CsRbK2Se2 (P4mm)
functional: DFT-PBEsol
single-crystal elastic constant C13: 12.65 GPa
single-crystal elastic constant C33: 29.54 GPa
single-crystal elastic constant C44: 5.00 GPa
Hill-averaged Poisson ratio: 0.318
longitudinal sound velocity v_l (polycrystalline): 2.701 km/s
transverse acoustic velocity v_T in polycrystalline form: 1.396 km/s

Hf2CSn MAX phase, +6.75% shear deformation between [1-100] and [0001]
functional: PET-OMat-S (machine-learned potential)
lowest optical-branch frequency at the BZ center (negative for an imaginary mode): 43.04 cm-1

InScTi2Ag2 (I4mm)
functional: DFT-PBEsol
incompressibility: 101 GPa

PtZn2Al (P6_3/mmc)
functional: r²SCAN+SOC
formation energy: -0.57 eV atom⁻¹

Nb3Cu (Cmmm), fixed Nb3Pd cell
functional: DFT-PBEsol
DOS within ~0.2 eV of E_F: 0.845 states/eV per atom
⟨v_F⟩: 4.195 10⁵ m/s
isotropically averaged Drude plasma energy: 5.804 eV
ρ × λ (directional average): 8.175 10⁻¹⁶ Ω m²

Sr2PtO4 (Imma)
functional: DFT-PBEsol
average volume per atom: 15.7 Å^3/atom

AgBC4P3N (R3m)
functional: PBEsol+D3(BJ)
remark: doubtful: it includes the strain energy of another functional's geometry
ΔH_mix relative to AgBC4N4 (P-43m) and AgBC4P4 (P-43m): -25.59 meV/atom

KSnH (Ama2)
functional: DFT-HSE06
lowest optical-branch frequency at the BZ center (negative for an imaginary mode): 17.77 cm-1